DFT results

Formula  Space group  Case  Method  Remark  Result
MoH2(cyclo[C(CHCH3)CHCHCHCH])(EtCp) adsorbed on Mo(110)  -  -  rev-vdW-DF2  -  shortest bond from adsorbate Mo to surface Mo 2.67 Å; shortest bond from adsorbate C to surface Mo 2.15 Å; shortest bond from adsorbate H to surface Mo 1.90 Å; longest C-C bond length within the adsorbate 1.52 Å; longest Mo-C bond length within the adsorbate 2.43 Å; longest Mo-H bond length within the adsorbate 2.07 Å
CH3CC adsorbed on the Al/Rh-terminated RhAl(110) surface  -  -  RPBE//rev-vdW-DF2  the same calculation in rev-vdW-DF2 missed its lab check  formation energy (against CH4(g) and H2(g)) 4.40 eV
a-InGaZnO4 (low density, 4.75 g/cc)  -  O atom (bonded to 1 In and 2 Ga; 3.36 Å from the defect) at an O vacancy (charge +2; the missing O was bonded to 2 In and 1 Ga; nearest metals Ga at 1.7 Å, In at 2.5 Å, In at 2.7 Å, Zn at 3.1 Å and In at 3.4 Å)  HSE06 on r2SCAN geometries  such values missed their lab check; a learned potential made the glass  quadrupole coupling C_Q of ¹⁷O 5.43 MHz
aqueous [WO(O2)3]²⁻  -  roughly pentagonal bipyramidal, singlet, ligand bound by 6 O; ligand, in any protonation state: peroxide  B3LYP-D4/C-PCM with no outer waters  -  zero-point energy 50.0 kJ/mol; coordination number of W 7
a-In-Ga-O (cation ratio In:Ga = 1:1)  -  In atom (neighbours O at 2.06, 2.09, 2.11, 2.11 and 2.23 Å; nearest metal Ga at 2.96 Å; 4.76 Å from the defect) at an O vacancy (charge +1; the missing O was bonded to 1 In and 2 Ga; nearest metals Ga at 1.7 Å, In at 1.9 Å, Ga at 2.5 Å, Ga at 3.3 Å and In at 3.4 Å)  LAK on r2SCAN geometries  not checked against measurements; a learned potential made the glass; the isotropic part lacks core polarization; this form is never the stable one in HSE06  isotropic ¹¹⁵In hyperfine coupling 32.2 MHz; principal ¹¹⁵In hyperfine value (smallest in size) 29.6 MHz; principal ¹¹⁵In hyperfine value (middle in size) 29.8 MHz; principal ¹¹⁵In hyperfine value (largest in size) 37.1 MHz
N(CH3)3 adsorbed on the Ir(111) surface  -  -  RPBE//rev-vdW-DF2  the same calculation in rev-vdW-DF2 missed its lab check  adsorption energy (negative if bound) -0.16 eV; formation energy (against CH4(g), NH3(g) and H2(g)) 3.01 eV
Si3Ge (P-4m2) with Sb on 6.25% of the Ge sites (7.5×10²⁰ cm⁻³)  -  ordered alloy, periodic array of neutral dopants, at the undoped r2SCAN lattice, no spin-orbit coupling  HSE06 on r2SCAN geometries  not checked against measurements  shift of the valence band edge on doping (aligned at the host's cores) -0.042 eV; spectral weight kept by the valence band edge 100 %; share of the valence band edge on Sb 2.8 %; shift of the conduction band edge on doping (aligned at the host's cores) -0.150 eV; spectral weight kept by the conduction band edge 95 %; share of the conduction band edge on Sb 6.3 %
a-Si3N4 with 4.3 NH2/nm² and 4.3 NH/nm²  -  etch step (*N)3SiF + HF(g) + NH3(g) → (*N)2SiF2 + *NH + NH3(g) (HF breaking the Si-N back bond, with NH3 as the proton's relay), at the Si that starts bonded to F at 1.60, N at 1.73, N at 1.76 and N at 1.78 Å, whose 1.73 Å bond breaks, 1.16 nm² cell  rev-vdW-DF2//r2SCAN+rVV10  not checked against measurements; its edge-sharing tetrahedra may be unusually reactive; one patch of a glass that a learned potential made; one site of one small amorphous model; other bonds change too; the surface is metastable, as it has a lower form  reaction energy (from the separated reactants to the separated products) -0.25 eV; reaction energy (from the separated reactants to the adsorbed products, before desorption) -0.68 eV
gaseous Ni(acac)2  -  name: bis(acetylacetonato)nickel  ωB97M-V//ωB97X-D3(BJ)  a ground state's spin is unsure; spin-contaminated  ground-state spin multiplicity 1
a-In-Zn-O (cation ratio In:Zn = 1:3)  -  Zn atom (bonded to 4 O; 3.46 Å from the defect) at interstitial H (charge -1; as a hydroxyl; nearest metals Zn at 2.4 Å, Zn at 2.4 Å, In at 2.5 Å, In at 2.6 Å and Zn at 3.4 Å)  LAK on r2SCAN geometries  such values missed their lab check; a learned potential made the glass; it may ionize in a larger cell; metals trap two of the electrons, and in HSE06 such forms are almost never as stable as charge +1  quadrupole coupling C_Q of ⁶⁷Zn 27.4 MHz
Gd,Sc-codoped polar orthorhombic (Pca2_1) ZrO2 with Gd on 6.25% and Sc on 6.25% of the cation sites and compensating vacancies on 3.12% of the O sites  -  stress-free, one quasi-random Zr28Gd2Sc2O62 cell, lowest unconstrained path found for polarization reversal in 32 formula units  HSE06 on r2SCAN+rVV10 geometries  a more distorted form of the stress-free polar phase is lower; 4f levels left out  calculated band gap (at the transition state) 5.23 eV
the gas-phase dissociation Al(vinyl)Cl → AlCl + C2H3  -  -  r2SCAN-D4//ωB97X-D3(BJ)  not checked against measurements  bond dissociation energy at 0 K 1.91 eV
barium platinum silicide BaPtSi3  I4mm  r2SCAN structure  LAK + Boltzmann transport with a constant mean free path  the same calculation in r2SCAN missed its lab check  apparent carrier density from the size of the mean Hall coefficient at 295 K 3.70 ×10²² cm⁻³; Hall mobility at 295 K per nm of mean free path 1.01 cm²/(V s)
clean InN(0001)-2×2 with In adatoms  -  reaction H2O(g) → OH* + H* (dissociative adsorption; OH goes to the In rest atom and H to the In adatom) at an adatom and the nearest rest atom (bare In and bare In), 1.30 nm² cell  transition-state theory on RPBE//r2SCAN+rVV10  r2SCAN+rVV10 missed its lab check on barriers  log10 of the rate constant of crossing the barrier in s⁻¹ (from the adsorbed state, 400 °C) 6.8; log10 of the rate constant of crossing the barrier in s⁻¹ (from the adsorbed state, 550 °C) 7.9; log10 of the rate constant of crossing the barrier in s⁻¹ (from the adsorbed state, 700 °C) 8.6
adsorbed CN on Si-terminated NbSi2(10-12)  -  -  optB88-vdW//rev-vdW-DF2  the same calculation in rev-vdW-DF2 missed its lab check  formation energy (against CH4(g), NH3(g) and H2(g)) 1.79 eV
CH2-bridged OSG (SiCOH) with CH2 at 25% of the bridging sites (modeled as Si32C16O48H32)  -  reaction Si-O + HF → Si-F + H-O of one molecule with one Si-O bond, at one 1.63 Å bond picked as typical, with the attacked Si bonded to 4 O, and the leaving O to 2 Si at an angle of 128° to the bond  PBE0-D3(BJ) on r2SCAN+rVV10 geometries  not checked against measurements; the glass is a bond-switching model  energy of the molecule beside the bond before it reacts (relative to the free gas and the empty glass) -0.32 eV
gas-phase ion-pair formation e⁻ + AlH2(hmds) → AlH(hmds)⁺ (rearranged) + H⁻ + e⁻  -  hmds: bis(trimethylsilyl)amido  r2SCAN-D4//ωB97X-D3(BJ)  not checked against measurements  thermochemical threshold energy at 0 K 8.38 eV
the gas-phase dissociative electron attachment e⁻ + GaMe3(SMe2) → GaMe3⁻ + Me2S  -  -  PBE0-D3(BJ)//ωB97X-D3(BJ)  not checked against measurements  thermochemical threshold energy at 0 K 0.71 eV
gas-phase dissociative ionization e⁻ + Nb(NtBu)F → Nb(NtBu) + F⁺ + 2 e⁻  -  -  ωB97M-V//ωB97X-D3(BJ)  not checked against measurements  thermochemical threshold energy at 0 K 23.48 eV
one NO molecule on free-standing monolayer h-BN with a four-atom hole (one N and its three neighbours) whose 6 rim atoms are replaced by O  -  -  RPBE-D3(0) on r2SCAN+rVV10 geometries  r2SCAN+rVV10 missed its lab check on the few such cases measured; a lower site may be missing; partly strain, at r2SCAN+rVV10's lattice constant  barrier to pass through the sheet from its deepest physisorption well 0.94 eV
gaseous SnCl3(OAc)  -  name: (acetato)trichlorotin  ωB97X-D3(BJ)  -  shortest Sn-Cl distance (center to ligand) 2.282 Å; longest Sn-Cl distance (center to ligand) 2.298 Å; shortest Sn-O distance (center to ligand) 2.082 Å; longest Sn-O distance (center to ligand) 2.261 Å; smallest Cl-Sn-Cl angle 103 degrees; largest Cl-Sn-Cl angle 117 degrees
coordination change in water from six-coordinate octahedral [AlF3(H2O)3] to five-coordinate trigonal bipyramidal [AlF3(H2O)2] (both in the singlet state)  -  balanced by liquid water  LC-ωPBE-D3(BJ)/SMD//B3LYP-D4 with no outer waters  not checked against measurements  standard Gibbs energy change at 25 °C -0.5 kJ/mol
niobium boride Nb3B4  Immm  r2SCAN structure, axes a < b < c  PBEsol + Boltzmann transport with a constant mean free path  not checked against measurements  transverse orbital magnetoresistance Δρ/ρ (averaged over three axes, with field times mean free path at 100 T nm) 1.7 %; transverse orbital magnetoresistance Δρ/ρ (averaged over three axes, with field times mean free path at 1000 T nm) 40 %; longitudinal orbital magnetoresistance Δρ/ρ (averaged over three axes, with field times mean free path at 100 T nm) 1.0 %; longitudinal orbital magnetoresistance Δρ/ρ (averaged over three axes, with field times mean free path at 1000 T nm) 20 %
MnP-type nickel monosilicide  Pnma  Ni antisite on the Si site (Ni_Si)  PBEsol  not checked against measurements  lowest principal value of the elastic dipole (positive if it expands the crystal) -4.0 eV; middle principal value of the elastic dipole (positive if it expands the crystal) -3.8 eV; highest principal value of the elastic dipole (positive if it expands the crystal) 1.1 eV